DFT results

| formula | space group | method | result | lab value |
|---|---|---|---|---|
| cadmium iron tin oxide CdFeSnO4 | Imma, orthorhombic | HSE | calculated smallest direct gap 0.29 eV | - |
| Ag2CO3 | P21/m | GW (G0W0 from r²SCAN) | calculated smallest direct gap 2.97 eV; QP renormalization factor Z_VBM 0.76; quasi-particle pole strength at the conduction band bottom 0.80; calculated E_gap with SO coupling 2.24 eV; calculated lowest direct bandgap including spin-orbit interaction 2.96 eV | band gap = 2.5 eV (monoclinic) |
| Ga3O14SbSi2Sr3 | P321, trigonal | HSE | calculated smallest direct gap 5.63 eV; calculated E_gap with SO coupling 5.51 eV; calculated lowest direct bandgap including spin-orbit interaction 5.63 eV | - |
| BaCoO6Te | C2, monoclinic | GW (G0W0 from r²SCAN) | calculated smallest direct gap 2.01 eV; calculated E_gap with SO coupling 2.00 eV; QP renormalization factor Z_VBM 0.68; quasi-particle pole strength at the conduction band bottom 0.65 | - |